Calculated properties

Calculations on GaAlSeS (space group P3m1) with r2SCAN+rVV10 yield an energy of formation of -0.83 eV/atom.

With r²SCAN, we obtain for Zn3VZr4 (space group #123) an energy of formation of -0.25 eV/atom.

With r²SCAN, we obtain for Ag2HgAuF8 (space group P-1) an energy of formation of -1.32 eV/atom.

With r²SCAN, we obtain for Rh5Fe2Mo (space group #139) an energy of formation of -0.17 eV/atom.

Calculations on IrAuS2 (space group #13) with r²SCAN yield an energy of formation of -0.36 eV/atom.

Calculations on Tl2Cr2TaSe6 (space group C2/m) with r2SCAN+rVV10 yield an energy of formation of -0.71 eV/atom.

With r2SCAN+U+rVV10, we obtain for K2CrBr4 (space group P4/mmm) an energy of formation of -1.52 eV/atom.

Calculations on Mn2NiGaN (space group P4/mmm) with r²SCAN yield an energy of formation of -0.36 eV/atom.

Calculations on Ba2SrGa2As4 (space group C2/m) with r2SCAN+rVV10 yield an energy of formation of -1.06 eV/atom.

With r²SCAN, we obtain for BaCaGa2Al2 (space group P-3m1) an energy of formation of -0.44 eV/atom.

With r2SCAN+rVV10, we obtain for K3Pr2TmTe6 (space group C2/m) an energy of formation of -1.65 eV/atom.

With r2SCAN+rVV10, we obtain for K2TlAsBr6 (space group R3) an energy of formation of -1.14 eV/atom.

Calculations on PtAg2Au6 (space group C2/m) with r²SCAN yield an energy of formation of -0.01 eV/atom.

Calculations on In5ZnBa6 (space group #65) with r²SCAN yield an energy of formation of -0.46 eV/atom.

Calculations on C32H28Ag2F2N2O4 (space group #2) with r2SCAN+rVV10 yield an energy of formation of -0.17 eV/atom.

Calculations on UGaInCl6 (space group #163) with r2SCAN+U yield an energy of formation of -1.54 eV/atom.